Li7N2Cl (space group R-3m) by r²SCAN → electron density-of-states effective mass 1.0 m_e, N_C (300 K) 2.5e+19 per cm³, energy difference between the first and second conduction bands 1.63 eV, effective mass (holes) 1.6 m_e, hole DOS mass m_dh 3.8 m_e, effective density of states in the valence band at 300 K 1.9e+20 per cm³
B1 LuSe by r²SCAN → nearest-neighbour Lu–Se distance 2.80 Å
VMn₂Ge (space group P4/mmm, tetragonal) by r²SCAN → Mn atomic magnetic moment μ(Mn) 3.45 μ_B, V atomic magnetic moment μ(V) -1.92 μ_B, Ge atomic magnetic moment μ(Ge) -0.05 μ_B
Pt₁₂MnTi₃ (space group P4/mmm, tetragonal) by r²SCAN → enthalpy of formation -0.84 eV atom⁻¹
C₂₂H₄₀N₆NiO₂ (space group P1̄, triclinic) by r²SCAN+rVV10 → Ni atomic magnetic moment μ(Ni) 1.60 μ_B
rhombohedral C60 polymer (C) (space group R-3m) by r²SCAN+SOC → spin-orbit-induced spin splitting in the valence band 0.00 meV, valence-band spin-splitting coefficient α 0.00 eV Å, spin-orbit-induced spin splitting in the conduction band 0.00 meV, SOC-induced spin-splitting parameter α (conduction band) 0.00 eV Å
Zn₂Ni₉Hf (space group P4/mmm, tetragonal) by r²SCAN+SOC → orbital moment of Hf for c-axis magnetisation -0.003 μ_B, local orbital moment on Hf for spin quantisation along the a axis -0.004 μ_B
GaCoSc₃ (space group Fmmm, orthorhombic) by r²SCAN → Sc 3d contribution to N(E_F) in states per eV per Sc atom 0.80, Co 3d contribution to N(E_F) in states per eV per Co atom 0.38, Ga 4s contribution to N(E_F) in states per eV per Ga atom 0.026, Ga 4p contribution to N(E_F) in states per eV per Ga atom 0.33
C₉H₁₄Cl₆N₂O₄ (space group P2₁, monoclinic) by r²SCAN+rVV10 → energy above the convex hull 232 meV/atom, cohesive energy 4.18 eV atom⁻¹, crystal density 1.77 g/cm3
SnPdRhLaAs (space group P4/nmm, tetragonal) by r²SCAN → ρλ product along the least favorable axis 29.7 ×10⁻¹⁶ Ω m²
La3Al2Sn4 (space group C2/m) by r²SCAN → reflectivity (450 nm) 47 %, reflectivity (550 nm) 45 %, reflectivity (633 nm) 47 %, reflectivity (650 nm) 48 %
PdNbTi (space group P4/nmm, tetragonal) by r²SCAN → energy width ΔE of the hyperbolic window 0.00 eV, interband ε_2 averaged over 800–2500 nm 52
PuRbBr₅ (space group C2/c, monoclinic) by r²SCAN+rVV10 → effective hole mass m_h parallel to [101] 3.4 m_e, m_h* along b 7.4 m_e
In₃RhMg₂ (space group P6₃/mmc, hexagonal) by r²SCAN → cell volume per atom 21.0 Å³/atom
AlPdZr (space group P6₃/mmc, hexagonal) by r²SCAN → imaginary part of the interband dielectric function at 3 eV 11, imaginary part of the interband dielectric function at 5 eV 8.4
CdAs2 (space group P21/c) by r²SCAN+rVV10 → average Bader charge of Cd 0.55 e, average Bader charge of As -0.27 e
AgYCaS₃ (space group Cmcm, orthorhombic) by r²SCAN → average Bader charge of Ag 0.18 e, average Bader charge of Ca 1.57 e, average Bader charge of Y 2.01 e, average Bader charge of S -1.25 e
AlZrRh₂ (space group Fm3̄m, cubic) by r²SCAN → σ_abs/V for a small spherical nanoparticle in water at λ = 400–700 nm 10 μm²/μm³, σ_abs/V for a small spherical nanoparticle in water at λ = 700–1350 nm 6.4 μm²/μm³
Co3P2 (space group P-4m2) by r²SCAN → average Bader volume of Co 10.0 Å³, average Bader volume of P 13.2 Å³
In₄MnZnSe₈ (space group P4̄, tetragonal) by r²SCAN+rVV10 → ΔE to next VB (same spin) 0.01 eV
Zn₄MgY (space group P6/mmm, hexagonal) by r²SCAN → average Bader charge of Y 1.65 e, average Bader charge of Mg 1.56 e, average Bader charge of Zn -0.80 e
W₆V₅Nb (space group Immm, orthorhombic) by r²SCAN → imaginary part of the interband dielectric function at 3 eV 20, imaginary part of the interband dielectric function at 5 eV 23
Ba2FeWO6 (space group Immm) by r²SCAN+U → 2p orbital population per O atom (occupied states) 5.1, centroid of the occupied O 2p PDOS (E_VBM = 0) -3.73 eV
FeScC (space group C2/m, monoclinic) by r²SCAN → average Bader charge of Sc 1.56 e, average Bader charge of Fe 0.03 e, average Bader charge of C -1.60 e